Simulation summary

| crystal | space group | system | method | remark | result |
|---|---|---|---|---|---|
| chalcopyrite silver aluminum ditelluride | - | temperature: 300, grain: 20, mass of: Ag, mass: 6.9 | Boltzmann equation in the hybrid HSE06, with Ag's mass set to 6.9 | - | proportion of lattice thermal conductivity due to interband phonon tunnelling at 300 K (Boltzmann transport, HSE06, modified mass for one element) 2.16 %; proportion of heat-carrying phonon scattering due to 4-phonon interactions at 300 K (Peierls-Boltzmann equation, HSE06 hybrid functional, one element assigned a different mass) 17.5 %; phonon mean free path at 50% cumulative lattice thermal conductivity at 300 K (BTE, HSE06, one element's mass changed) 77.5 nm; a-axis phonon thermal conductivity κ_ph at T = 300 K from HSE06 Boltzmann transport with one element's mass artificially changed 4.97 W/m-K; lattice thermal conductivity along the b axis at 300 K from the Boltzmann transport equation in HSE06 with the atomic mass of one element changed 4.97 W/m-K; c-axis κ_L at 300 K (HSE06, phonon BTE, one element's mass modified) 4.84 W/m-K |
| InGa3O6 | R3, no. 146 | temperature: 900, bands: hse06, carriers: electrons, doping: 19 | perturbation theory (r2SCAN) | - | high-frequency dielectric constant ε_∞ used in the AMSET calculation 4.2 |
| HfZr | P-6m2, no. 187 | (10-13) surface | DFT (r2SCAN) | - | γ_surf 2.0 J/m^2 |
| Mn3Ga2O8 | C2/m, no. 12 | - | Slack's formula on r2SCAN+U's elastic constants | - | Slack-model lattice thermal conductivity κ_L at 300 K 6.7 W/m-K |
| VFe14Al | Cmmm, no. 65 | - | DFT (r2SCAN) | - | mean atomic volume 12 Å³/atom |
| In2GeTe | I-42d, no. 122 | (001) surface | DFT (r2SCAN) | - | γ_surf 0.6 J/m^2 |
| Sr2O(CN2) | Ibam | - | the Bethe-Salpeter equation for an X-ray absorption spectrum (on r2SCAN's bands) | - | BSE absorption cross-section at the first C K-edge peak 12.5 Mb |
| FeCo4Ga | P3m1, no. 156 | double counting: fixed, bands: r2scan, kelvin: 600 | r2SCAN+DMFT at 600 K with a fixed double counting | - | sensitivity of the electrical resistivity to a factor-of-ten decrease in the assumed scattering rate 5 %; DMFT-calculated S²/ρ in the PM phase at 600 K 0.0 μW/(cm K²); electronic contribution to the thermal conductivity of the paramagnetic phase at 600 K (DMFT) 11.2 W/m-K |
| MnAs2O6 | P-31m, no. 162 | - | DFT (r2SCAN) | with a gain too small to trust | magnitude of the spin-spiral wave vector q 520 ° per nm; pitch length of the magnetic spiral 7 Å; spin-spiral turn angle between the closest neighbors that turn, measured from collinear alignment 68 ° |
| Cu2HgSnTeS3 | Cm, no. 8 | - | hybrid DFT (HSE06) | - | calculated direct band gap 0.63 eV; crystal density 5.89 g/cm³ |
| Ti8C5 | R-3m, no. 166 | (01-15) surface | DFT (r2SCAN) | - | γ_surf 2.5 J/m^2 |
| orthorhombic magnesium tin nitride | - | (120) surface | DFT (r2SCAN) | - | ionization energy 4.7 eV |
| LaAuO2 | P63/mmc, no. 194 | - | hybrid DFT (HSE06) | - | calculated band gap 3.8 eV |
| KAgHfTe3 | P21/m, no. 11 | - | hybrid DFT (HSE06) | - | lattice thermal conductivity along the most conductive direction at 300 K from the Boltzmann transport equation with HSE06 1.38 W/m-K; Δκ_L/κ_L from natural to isotopically pure composition (HSE06, 300 K) 0.27 % |
| lithium trichlorostannate | R3c, no. 161 | - | hybrid DFT (HSE06) | - | mean atomic volume 26 Å³/atom |
| ScTiAs | I4/mmm, no. 139 | - | DFT (r2SCAN) | - | crystal density 5.19 g/cm³; energy relative to competing phases 11 meV/atom; E_coh per atom 4.97 eV/atom; total density of states (TDOS) at E_F 0.55 per eV per atom |
| Sc2GeTe | R-3m | - | DFT (r2SCAN) | - | magnetization M 0.0 μB/atom |
| Li3TbP2 | P-3m1, no. 164 | (0001) surface | DFT (r2SCAN) | may be polar | γ_surf 0.9 J/m^2 |
| rock salt barium monosulfide | - | - | Boltzmann equation in r2SCAN | - | wave-like tunneling fraction of the lattice thermal conductivity at 300 K from the Boltzmann transport equation with r2SCAN 0.75 %; ratio of κ_L in the most conductive direction to that in the least conductive at 300 K (Boltzmann transport, r²SCAN) 1.00; r2SCAN phonon thermal conductivity κ_ph in the direction of poorest heat conduction at 300 K 7.59 W/m-K; mean relative phonon linewidth at 300 K (BTE, r2SCAN) 2.94 %; κ_l,avg (300 K, phonon BTE, r2SCAN) 7.59 W/m-K |
| Rh2TeO6 | P42/mnm, no. 136 | - | r2SCAN+U | - | magnetization M 0.0 μB/atom |
| Mg2NbN3 | C2/c, no. 15 | - | strained cells' stresses (r2SCAN) | - | longitudinal elastic modulus (AMSET input) 257 GPa |
| phosphorus nitride imide | P212121, no. 19 | - | r2SCAN's bands fitted to HSE06's (with spin-orbit coupling) | - | band gap used in the calculation (HSE06 with spin-orbit coupling) 6.39 eV |
| AgSbSiO5 | C2/c | - | r2SCAN0, of the electrons alone, at long wavelengths | - | linear birefringence 0.035; refractive index 1.791 |
| LiSr3Tl | Cmcm, no. 63 | - | DFT (r2SCAN) | - | mean atomic volume 39 Å³/atom |